Computed values

HSE06 ΔSCF on r2SCAN geometries run on amorphous InGaZnO4 cooled from the melt at 270 K/ps, O atom (of a hydroxyl; neighbours Ga at 2.01 Å (which has 4 O), Zn at 2.09 Å (5 O), In at 2.23 Å (5 O); H at 0.975 Å; 0.98 Å from the defect) at an O vacancy holding two H (charge +2; as one H on metal and a hydroxyl; the missing O was bonded to 2 In, 1 Ga and 1 Zn; nearest metals Ga at 1.7 Å, Zn at 2.2 Å, In at 2.3 Å, In at 2.3 Å and In at 3.7 Å) (remark: a learned potential made the glass; without the cell's charged background, about 0.2 eV higher per unit of positive charge) finished: core-electron binding energy shift ΔCEBE of O 1s from the O mean in the defect-free film = 1.68 eV